Computed values

[vdW-DF-C09] Ru₃Ir (P3m1), Pt-on-Ir substitution (site 2 of 3), 16.7% Pt-doped (remark: doubtful: differences from other cells or methods may come from unequal k-meshes, smearings or other settings): density of states within about 0.4 eV of the Fermi energy = 0.892 states/eV per atom
[DFT (LDA)] BaIrIn₂ (R3m), Sn-on-In substitution (site 2 of 2), substitution level 1/16: density of states within about 0.4 eV of the Fermi energy = 0.549 states/eV per atom
[DFT-PBEsol] Ni₂AgAl₃ (P4/mmm), neutral Ni-on-Ag antisite, supercell of 24 atoms: density of states within about 0.4 eV of the Fermi energy = 0.373 states/eV per atom
[r2SCAN+rVV10] Mg₄YCu (Cmmm), Al-on-Mg substitution (site 6 of 6), substitution level 1/32: density of states within about 0.4 eV of the Fermi energy = 0.492 states/eV per atom
[HSE03] tungsten (Im3̄m), La substitutional, 3.12% La-doped: density of states within about 0.4 eV of the Fermi energy = 0.380 states/eV per atom
[HSE12s] TiAl₂ (Cmmm), Ag-on-Ti substitution, 5.56% Ag-doped: density of states within about 0.4 eV of the Fermi energy = 0.344 states/eV per atom
[DFT-r2SCAN] NbRu₃ (I4/mmm), Ir-on-Ru substitution (site 2 of 2), substitution level 1/24: density of states within about 0.4 eV of the Fermi energy = 0.993 states/eV per atom
[DFT-HSE06] TiW₇ (P4̄m2), Zr-on-Ti substitution, substitution level 1/4: density of states within about 0.4 eV of the Fermi energy = 0.520 states/eV per atom
[DFT-r2SCAN] La₃In₃Ga (P1̄): density of states within about 0.4 eV of the Fermi energy = 0.774 states/eV per atom
[DFT-PBEsol] NbIr (Pmma), (001) surface, 9.6 Å film: density of states within about 0.4 eV of the Fermi energy = 0.937 states/eV per atom
[DFT (LDA)] Ca₂Ni₄ZnP₃ (P4̄m2), neutral C in an interstitial position, supercell of 30 atoms: density of states within about 0.4 eV of the Fermi energy = 0.463 states/eV per atom
[r2SCAN+SOC] fluorite-type platinum dialuminide (Fm3̄m), Ti-on-Pt substitution, substitution level 1/8: density of states within about 0.4 eV of the Fermi energy = 0.471 states/eV per atom
[DFT-r2SCAN] Rh₄CuAl₃ (Pmmm), Pt-on-Rh substitution (next to 8 Al and 6 Rh), substitution level 1/16: density of states within about 0.4 eV of the Fermi energy = 0.361 states/eV per atom
[DFT-r2SCAN] Sr2ScZrO6 (C2/m): density of states within about 0.4 eV of the Fermi energy = 0.861 states/eV per atom
[DFT-r2SCAN] orthorhombic ruthenium diboride, Ga-on-B substitution, 6.25% Ga-doped: density of states within about 0.4 eV of the Fermi energy = 0.247 states/eV per atom
[EV93] La₃Cu₈Zn (P3m1), neutral Zn-on-Cu antisite (next to 6 Cu, 5 La and 1 Zn), supercell of 36 atoms: density of states within about 0.4 eV of the Fermi energy = 0.574 states/eV per atom
[DFT (LDA)] CsTlTaCl6 (P3m1): density of states within about 0.4 eV of the Fermi energy = 0.674 states/eV per atom
[HSE12s] SrNi₃Si₂ (P6₃/mmc): density of states within about 0.4 eV of the Fermi energy = 0.333 states/eV per atom
[DFT-HSE06] TiNb₅C₃ (R3), neutral missing Ti atom, supercell of 36 atoms: density of states within about 0.4 eV of the Fermi energy = 0.431 states/eV per atom
[DFT (LDA)] ScCu₂O₄ (C2/c) (remark: doubtful: the cells may differ in a second way, such as a distortion that only some of them made, so their differences needn't come from the stated change): density of states within about 0.4 eV of the Fermi energy = 0.501 states/eV per atom
[DFT-PBEsol] Sc₂SbSe (R3̄m), Mo-on-Sc substitution, substitution level 1/14: density of states within about 0.4 eV of the Fermi energy = 0.450 states/eV per atom
[v2-sregTM] Si₆C (R3m): density of states within about 0.4 eV of the Fermi energy = 0.086 states/eV per atom
[BEEF-vdW] ZrNbRu₂ (P4/mmm), Hf-on-Zr substitution, substitution level 1/8: density of states within about 0.4 eV of the Fermi energy = 0.989 states/eV per atom
[DFT-PBEsol] NbNiSi (Pnma): density of states within about 0.4 eV of the Fermi energy = 0.611 states/eV per atom
[DFT (LDA)] Ti3FeIr2 (P4/mmm): density of states within about 0.4 eV of the Fermi energy = 0.865 states/eV per atom
[DFT-PBEsol] In₂CuAu₃Sn₃ (P3m1), neutral missing In atom (4-fold site), supercell of 36 atoms: density of states within about 0.4 eV of the Fermi energy = 0.368 states/eV per atom
[DFT-PBEsol] Pd₃Te₂ (R32), neutral missing Pd atom, supercell of 35 atoms: density of states within about 0.4 eV of the Fermi energy = 0.396 states/eV per atom
[DFT-r2SCAN] Hf₂Ir₅Pt (Pbam), neutral missing Ir atom (site 3 of 3), supercell of 32 atoms: density of states within about 0.4 eV of the Fermi energy = 0.621 states/eV per atom
[HSEsol] Nb5S2 (P-1): density of states within about 0.4 eV of the Fermi energy = 0.540 states/eV per atom
[r2SCAN+D3(BJ)-ATM+SOC] W2TiSi2C5 (R3m), B substituting for C (site 3 of 5), 1 in 20: density of states within about 0.4 eV of the Fermi energy = 0.347 states/eV per atom
[HSE06+D3(BJ)] Ta₂Se (P4/nmm), Zn-on-Ta substitution (14-fold site), substitution level 1/16: density of states within about 0.4 eV of the Fermi energy = 0.355 states/eV per atom
[DFT-r2SCAN] MgRh₂PdB (P4/mmm), neutral Pd-on-Rh antisite, supercell of 30 atoms: density of states within about 0.4 eV of the Fermi energy = 0.677 states/eV per atom